{"formula": "gaseous CF2ClI", "case": "name: chlorodifluoroiodomethane", "xc": "r2SCAN-D4//ωB97X-D3(BJ)", "AIE [eV]": 9.84}
{"formula": "gaseous MoO2Cl2(OH2)", "case": "name: aquadichlorodioxomolybdenum", "xc": "B2GP-PLYP-D3(BJ)//ωB97X-D3(BJ)", "remark": "not checked against measurements", "AIE [eV]": 10.39, "vertical electron affinity [eV]": 0.92, "adiabatic electron affinity (AEA) with the anion as a loose complex of fragments [eV]": 2.41, "E(neutral) − E(anion) at the optimised anion geometry (weakly bound fragments) [eV]": 3.07}